LDA predicts that Ag2 As1 Na1 O4 (100) [#121] (7.4 Å film) has a calculated bandgap of 0.43 eV.